| Formula | Symmetry | Functional | r2SCAN magnetic anisotropy constant K [MJ/m³] | E_MCA per magnetic atom from r2SCAN [meV] | Orbital moment mL of the most magnetic atom calculated with r²SCAN [μ_B] |
|---|---|---|---|---|---|
| MnGeTe3 | R-3, No. 148 | r²SCAN with spin-orbit coupling in second variation | -5.06 | -4.484 | 0.048 |